free-standing HfO2 slab (parent phase: polar orthorhombic Pca21, orientation: (111), cation layers: 6), P along c, +P face capped with 1 OH⁻ and −P face with 1 H⁺, 2 La substituting Hf plus 1 O vacancy per 45 Å² cell, dopants in the top cation layer of the −P face
functional: r²SCAN+rVV10
remark: this method missed its lab check; includes a lasting rearrangement of the host
segregation energy from the film's middle (negative if favorable): -1.157 eV per La